Calculated properties

We ran PBEsol+DMFT on Zr2RuPt3Si4 (P-4m2) (at 15 GPa) and found that its highest long-lived on-site d-electron moment in the paramagnetic (PM) phase is 0.000 Bohr magnetons, its largest instantaneous d-electron local moment is 1.396 Bohr magnetons and its m*/m_band is 1.011.